Simulation summary

| Crystal | Space group | System | Functional | Remark | Result |
|---|---|---|---|---|---|
| rhombohedral ScBiS3 | #161 | conduction electrons | r2SCAN with spin–orbit coupling | The undoped crystal's own electrons and holes change the coefficient by 10 μV/K or more up to 10¹⁸ per cm³ at 900 K, and the second set's often at heavier doping and lower temperature too. Those values hang on the gap, and on giving electrons and holes the same relaxation time. r2SCAN usually makes a gap too narrow. HSE06 gives these bands a gap of 1.61 eV | S (900 K, doping 1e+18 cm⁻³) -626 μV/K; S (900 K, doping 1e+19 cm⁻³) -473 μV/K; S (900 K, doping 1e+20 cm⁻³) -278 μV/K; S (900 K, doping 1e+21 cm⁻³) -101 μV/K |
| monoclinic KYbB4H16 | #15 | - | DFT-r2SCAN | - | enthalpy of formation -0.31 eV atom⁻¹ |